Computed values

Compound  Symmetry  Case  Method  Remark  Result
Ba-Pd-Au compound BaPd2Au  R-3m, #166  -  r2SCAN+SOC  -  electronic density of states near the Fermi level (within about 0.2 eV) 0.336 states/eV per atom; mean carrier speed at the Fermi energy 8.270 10⁵ m/s
Au-Ag-In compound AuAgIn4  P4/mmm, #123  (101)-oriented surface, thickness t = 7.6 Å  HSE06  -  electronic density of states near the Fermi level (within about 0.2 eV) 0.418 states/eV per atom
Fe4ZnGa  C2/m  -  PBEsol+SOC  -  electronic density of states near the Fermi level (within about 0.2 eV) 0.424 states/eV per atom; largest on-site spin moment 2.278 Bohr magnetons; max. abs. orbital moment on a single atom 0.056 Bohr magnetons
VMoS3Se  Pm, #6  sheet, number of layers: 1  LDA  -  electronic density of states near the Fermi level (within about 0.2 eV) 0.630 states/eV per atom
Mn6Co5Ni  Immm  (001) surface, 6.0 Å film  PBEsol  -  electronic density of states near the Fermi level (within about 0.2 eV) 1.266 states/eV per atom; largest on-site spin moment 3.290 Bohr magnetons
VNi3  -  (10-10) film, about 8 Å thick, with Co for the outermost Ni  PBEsol  doubtful  electronic density of states near the Fermi level (within about 0.2 eV) 1.008 states/eV per atom; DOS spin polarization near EF -38.21 %; largest on-site spin moment 1.371 Bohr magnetons
CrRu3  P63/mmc  (0001) surface, 8.4 Å film  PBEsol  -  electronic density of states near the Fermi level (within about 0.2 eV) 1.091 states/eV per atom
Ag-Zn-Ga compound Ag2Zn8Ga  C2/m, #12  (100)-oriented surface, thickness t = 6.7 Å  r2SCAN  -  electronic density of states near the Fermi level (within about 0.2 eV) 0.257 states/eV per atom
Au-Cu-Zn compound AuCu2Zn  I-4m2, #119  -  optB88-vdW  -  electronic density of states near the Fermi level (within about 0.2 eV) 0.292 states/eV per atom; mean carrier speed at the Fermi energy 11.16 10⁵ m/s
Pd-Au-In compound Pd2AuIn2  P4/mbm, #127  (100)-oriented surface, thickness t = 7.4 Å  WC  -  electronic density of states near the Fermi level (within about 0.2 eV) 0.371 states/eV per atom
scandium palladium germanide ScPd7Ge2  -  (100) film, with a thickness of about 8 Å, orientation given in the ordered crystal's own axes  HSE12s  -  electronic density of states near the Fermi level (within about 0.2 eV) 0.302 states/eV per atom
Ta-Pd-Cu compound TaPd2Cu  I4/mmm, #139  (100)-oriented surface, thickness t = 3.8 Å  rev-vdW-DF2  -  electronic density of states near the Fermi level (within about 0.2 eV) 1.312 states/eV per atom
Nb-Pd compound NbPd2  -  (010) film, roughly 10 Å in thickness, outermost Pd sites occupied by Pt  r2SCAN  -  electronic density of states near the Fermi level (within about 0.2 eV) 0.836 states/eV per atom
Rh-Ni-Al compound RhNi2Al3  P4/mmm, #123  (101)-oriented surface, thickness t = 13.8 Å  PBEsol  -  electronic density of states near the Fermi level (within about 0.2 eV) 0.449 states/eV per atom
Ge2Te3  P-31m, #162  -  LDA  -  electronic density of states near the Fermi level (within about 0.2 eV) 0.416 states/eV per atom
La3PSe2  Immm  (001) surface, 6.4 Å film  LDA  -  electronic density of states near the Fermi level (within about 0.2 eV) 0.414 states/eV per atom